Computed values

TPSSh predicts that magnesium cadmium zinc telluride (Mg₂CdZnTe₄) (space group #8) (-1.5% uniaxial strain along [001]) has a calculated VBM–CBM gap of 2.20 eV.